1. c-Si, pair made of a substitutional zinc dopant and a substitutional zinc dopant (Zn_Si–Zn_Si), charge -1, spin 1/2, about C2h symmetry, nucleus: Si with 3 Si at 2.33 to 2.36 Å and 1 Zn at 2.38 Å, with the most spin, mean of 4 alike: PBEsol on HSE06 geometries (remark: probably depends on the cell's size) integrated spin magnetization in the atom's Voronoi volume 0.070 electrons